First-principles data

O_i in amorphous InGaZnO4 with a low mass density of 5.53 g/cm³, at a site where it rests at charge 0 as a peroxide ion, with O bonded to Zn at 2.06 Å, Ga at 2.23 Å, In at 2.43 Å, and O bonded to Zn at 2.03 Å, In at 2.19 Å by HISS (remark: a learned potential made the glass; not checked against measurements, and a related check on crystals missed; one site in one model) => E_CBM - E(0/-2) 1.36 eV, E(0/-2) - E_VBM 2.21 eV